Calculated properties

crystal; space group; functional; B0 [GPa]
Ag2GeTeS2; Imm2; r2SCAN+rVV10; 56
V3Rh2Pt; P4/mmm; r²SCAN; 232
PrCo2B2C; I4/mmm; r²SCAN; 170
Co(BrO4)2·6H2O; P-3m1; r2SCAN+rVV10; 23
MnPd6In; I4mm; r²SCAN; 161
TiTa3Nb2; Cmmm; r²SCAN; 169
Ca3In2Si3O12 garnet; -; r²SCAN; 143
Sr2Ag(BO3)2; C2/m; r²SCAN; 80
Mn6Ga2CN; Fm-3m; r²SCAN; 122
GdRu3B2; P6/mmm; r²SCAN; 230
BaMg7Al5; Imm2; r²SCAN; 49
PuRuB2; Pnma; r²SCAN; 195
KPrGeSe4; P2_1; r2SCAN+rVV10; 24
CaCo2Ga9; P6/mmm; r²SCAN; 89
Cu5Zn2Al; I4/mmm; r²SCAN; 143
C2H10CeCl3O3; P-1; r2SCAN+rVV10; 19